Calculated properties

Task: estimate the DD-PBE0 on HSE06 geometries result for the aluminum–aluminum complex (Al$_{Si}$–Al$_{Si}$) in zircon-type ZrSiO$_4$ (charge -1, spin 1/2, about Cs symmetry, nucleus: Zr with 8 O at 2.08 to 2.32 Å, 2.22 Å from the atom with the most spin) (remark: this charge is never the stable one; the isotropic part lacks core polarization).
Answer: axial hyperfine parameter b of ⁹¹Zr (defined by A∥ = a + 2b) 0.56 MHz

Q: What does PBEsol on HSE06 geometries give for the fluorine–chlorine complex (F$_{i}$–Cl$_{O}$) in monoclinic ZrO$_2$ (P2$_1$/c) (charge -1, spin 1/2, on the O site with 3 Zr at a mean 2.09 Å, about C1 symmetry, nucleus: Zr with 7 O at 2.05 to 2.28 Å, 5.63 Å from the atom with the most spin) (remark: hardly checked against measurements for such a metal; the orbital term is left out, and may be large; the isotropic part lacks core polarization)?
A: The axial hyperfine parameter b of ⁹¹Zr (defined by A∥ = a + 2b) is 0.34 MHz.

Q: What does HSE06 give for C on O's site next to F on O's site in HfZrO4 (Pc) (polar orthorhombic phase, Hf and Zr in alternate (001) planes, charge 0, spin 1/2, on the O site with 1 Hf and 2 Zr at a mean 2.11 Å and the O site with 2 Hf and 2 Zr at a mean 2.19 Å, about C1 symmetry, nucleus: Zr with 6 O at 2.04 to 2.32 Å and 1 C at 2.22 Å, 2.22 Å from the atom with the most spin) (remark: this charge is never the stable one; the isotropic part lacks core polarization)?
A: The axial hyperfine parameter b of ⁹¹Zr (defined by A∥ = a + 2b) is -7.84 MHz.

Q: What does HSE06 give for the zirconium–arsenic complex (Zr$_{Si}$–As$_{Si}$) in alpha-quartz SiO$_2$ (charge 0, spin 1/2, about C1 symmetry, nucleus: Zr with 5 O at 1.92 to 2.84 Å, part of the defect, 3.25 Å from the atom with the most spin) (remark: this charge is never the stable one; the isotropic part lacks core polarization)?
A: The axial hyperfine parameter b of ⁹¹Zr (defined by A∥ = a + 2b) is -0.21 MHz.